Computed values

According to r2SCAN meta-GGA, tetragonal tungsten(VI) sulfide (space group P4/ncc, No. 130) (remark: doubtful: it includes the strain energy of another functional's geometry) has an energy relative to the P6/mmm structure of -312.2 meV/atom.